DFT results

Q: What does HSE12 give for Pt2CuAl (space group P4/mmm) (remark: without LO-TO splitting)?
A: The highest phonon wavenumber at q = 0 (without LO–TO splitting) is 245 cm⁻¹.

Q: What does PET-MAD-S 1.6 (machine-learned potential) give for In4As2NP (space group Cm) (remark: without LO-TO splitting)?
A: The highest phonon wavenumber at q = 0 (without LO–TO splitting) is 453 cm⁻¹.

Task: estimate the WC result for the barium silver telluride BaAg₂Te₂ (space group No. 164) (remark: without LO-TO splitting).
Answer: highest phonon wavenumber at q = 0 (without LO–TO splitting) 132 cm⁻¹

Task: estimate the PBEsol result for MgB2GeN4 (space group I-42m) (remark: without LO-TO splitting).
Answer: highest phonon wavenumber at q = 0 (without LO–TO splitting) 922 cm⁻¹